{"compound": "rock-salt magnesium sulfide (001)", "space_group": "Fm-3m", "system": "t_film = 5.2 Å", "method": "MS2", "remark": "doubtful: it includes the strain energy of another functional's geometry", "surface energy per unit area [J/m2]": 0.4}
{"compound": "Sn3Si3N8", "space_group": "P-6", "system": "sulfur replacing nitrogen (next to 3 Si), 1 in every 16 substituted", "method": "DFT (r2SCAN)", "a-axis length [angstrom]": 8.491, "c-axis lattice parameter [angstrom]": 3.137, "mean dopant–neighbour distance over the 3 closest atoms [angstrom]": 2.162, "ΔV_atom/V_atom [%]": 6.507}
{"compound": "TiNbO4", "system": "(100) film, about 10 Å thick ({110} on the underlying tetragonal axes)", "method": "DFT-PBEsol", "DOS within ~0.2 eV of E_F [states/eV per atom]": 0.446}
{"compound": "STO (SrTiO3)", "space_group": "P4mm", "system": "neutral interstitial lithium atom, 40-atom cell, μ_i = μ_i(pure element)", "method": "PW91", "remark": "doubtful: it includes the strain energy of another functional's geometry", "formation energy [eV]": 0.8}
{"compound": "sodium chromium disulfide (NaCrS2)", "space_group": "P-3m1", "system": "(11-20) surface plane, t_film = 3.5 Å", "method": "DFT (LDA)", "computed band gap [eV]": 0.0}
{"compound": "L11 PtCu (10-10)", "space_group": "R-3m", "system": "t_film = 5.5 Å", "method": "DFT (LDA)", "DOS within ~0.2 eV of E_F [states/eV per atom]": 0.825}
{"compound": "tetragonal rutile tin dioxide", "system": "neutral interstitial fluorine atom, 24 atoms per supercell", "method": "DFT-PBEsol", "total spin moment m_s of the cell [μB]": 1, "largest atomic spin magnetic moment [μB]": 0.335}
{"compound": "PtPdSi2", "space_group": "P21/m", "system": "neutral palladium-on-silicon antisite (site 2 of 2), (010) biaxial strain ε = -3% (indexed on the ordered crystal's axes), 32 atoms per cell, elemental reference states", "method": "DFT-PBEsol", "formation energy [eV]": 1.1}
{"compound": "CsTlClI (110)", "space_group": "P4mm", "system": "t_film = 10.2 Å", "method": "DFT (LDA)", "remark": "doubtful: it includes the strain energy of another functional's geometry", "surface energy per unit area [J/m2]": 0.1}
{"compound": "Li3PS4", "space_group": "I-42m", "system": "(100) surface, 8.3 Å film", "method": "r²SCAN+rVV10", "VBM depth below vacuum [eV]": 6.0}
{"compound": "Zr4NbN5", "space_group": "C2/m", "system": "oxygen replacing nitrogen (next to 6 Zr), dopant: O, 20%", "method": "DFT (r2SCAN)", "DOS within ~0.4 eV of E_F [states/eV per atom]": 0.319}
{"compound": "Co2Ni3Cu", "space_group": "Cm", "method": "DFT-PBE", "crystal density [g/cm^3]": 8.935, "⟨d_NN⟩ [angstrom]": 2.455, "a-axis length [angstrom]": 9.241, "b [angstrom]": 2.497, "c-axis lattice parameter [angstrom]": 5.970, "angle between the a and c axes of the conventional cell [degrees]": 105.3}
{"compound": "SnCd2F6", "space_group": "I4/mmm", "system": "(100) surface, 4.0 Å film", "method": "HSE06@PBE", "computed minimum vertical band gap [eV]": 3.987}
{"compound": "In2CS", "space_group": "R3m", "method": "DFT-PBEsol", "minimum optical phonon frequency ω_min at the Γ point (imaginary modes negative) [1/cm]": 65.92}
{"compound": "YRu3Al2", "space_group": "P6/mmm", "system": "antimony replacing aluminum, 1 in every 12 substituted", "method": "DFT-PBE", "remark": "doubtful: it includes the strain energy of another functional's geometry", "ΔE_sub [eV]": 1.1}
{"compound": "LuYB8", "space_group": "Pmc21", "method": "DFT-PBE", "remark": "doubtful: it includes the strain energy of another functional's geometry", "E_form [eV atom⁻¹]": -0.6}